Task: estimate the PBEsol (partly with r²SCAN force constants) + T-matrix and Boltzmann transport result for the point defect F<sub>i</sub> in zinc-blende Ge<sub>0.5</sub>Si<sub>0.5</sub> (space group F-43m) (ordered model, q = -1, n<sub>def</sub> = 1×10²⁰ cm⁻³, without phonon-carrier scattering) (remark: the same calculation in r2SCAN missed its lab check on dopants that give free carriers; the real, disordered material conducts heat much less well).
Answer: average phonon-defect scattering rate at 0.5 THz due to force-constant changes only 0.0048 ns⁻¹, average phonon-defect scattering rate at 1 THz due to force-constant changes only 0.087 ns⁻¹, average phonon-defect scattering rate at 1.5 THz due to force-constant changes only 0.58 ns⁻¹, average phonon-defect scattering rate at 2 THz due to force-constant changes only 5.8 ns⁻¹, average phonon-defect scattering rate at 3 THz due to force-constant changes only 40 ns⁻¹ and average phonon-defect scattering rate at 4 THz due to force-constant changes only 20 ns⁻¹

Q: What does r²SCAN + Landauer transport give for the Al-rich 1/2[1 -1 1](1 0 0) APB in CsCl-type IrAl (remark: this method missed its lab check on pure metals' clean boundaries)?
A: The RA is 2.21 fΩ m², the mean reflection coefficient for electrons is 41.8 % and the area-normalised Landauer conductance, G/A is 0.1891 ×10¹⁵ S/m².

Task: estimate the DFT (r2SCAN) result for migration of the vanadium interstitial in alpha-Ge (path: the lowest for long-range travel, charge +2) (remark: this method missed its lab check).
Answer: migration volume ΔV<sub>m</sub> = ∂E<sub>m</sub>/∂P 9.2 Å³, strain derivative of the migration barrier for biaxial strain in the (001) plane (tensile positive) -53 meV/%, lowest (signed) strain coefficient of the migration energy among orientations, under uniaxial tension along [110] -35 meV/% and (∂E<sub>m</sub>/∂ε)_max over orientations, uniaxial stress along [110], tension positive -17 meV/%

Task: estimate the DFT (r2SCAN) result for an isolated 0.64 nm thick (0001) slab of Ru (space group P6<sub>3</sub>/mmc) (slab of 3 atomic layers, ordered F adlayer (7.9 atoms/nm²) on the top surface).
Answer: relaxed interlayer distance between layers 1 and 2 from the top 2.037 Å and relaxed interlayer distance between layers 2 and 3 from the top 2.073 Å

Task: estimate the LAK on r²SCAN geometries result for an O atom (bonded to 3 In and 1 Ga; 3.76 Å from the defect) at an O vacancy (charge 0; the missing O was bonded to 4 In; nearest metals In at 1.9 Å, In at 2.1 Å, In at 2.2 Å, In at 2.6 Å and In at 3.6 Å) in amorphous In-Ga oxide (In:Ga = 2:1) (remark: such values missed their lab check; a learned potential made the glass; it may ionize in a larger cell).
Answer: ¹⁷O quadrupole coupling C_Q (eQV_zz/h) -1.99 MHz

Task: estimate the one-shot HSE06 on r²SCAN+rVV10 orbitals and geometries result for the 6-cation-layer α-Al<sub>2</sub>O<sub>3</sub>(11-20) slab (corundum, R-3c) in vacuum (Miller indices referred to a 4.8 × 4.8 × 13.0 Å cell, clean surface) (remark: not checked against measurements).
Answer: surface energy per unit area (mean of both faces) 2.13 J m⁻² and energy relative to the bulk α (corundum, R-3c) phase 393.2 meV per cation

Q: What does optB88-vdW//rev-vdW-DF2 give for the surface reaction CH<sub>3</sub>CCHCCH<sub>3</sub>(a) → CH<sub>3</sub>CCHCCH<sub>2</sub>(a) + H(a) on the Al termination of θ-CuAl<sub>2</sub>(001) in the presence of preadsorbed O (10.9 atoms per nm²) (surface cell area 1.46 nm²) (remark: the same calculation in rev-vdW-DF2 missed its lab check on clean surfaces' barriers; the surface itself rearranges; the layer rearranges into a higher form than its reference, and a lower one may exist; the layer has a lower arrangement that the search missed; the barrier may be too high, as the path starts above the reactants' lowest state; may include a further rebuilding of the surface)?
A: The reverse activation energy relative to the separately adsorbed products is 2.43 eV.

Q: What does harmonic transition-state theory on RPBE//rev-vdW-DF2 give for the reaction CH3NCH2* + O* → CH3NCH* + OH* on Cu(111)?
A: The log10 of the reverse rate coefficient in s⁻¹ per surface site at 300 °C, for unit coverages of the reacting species is 5.2.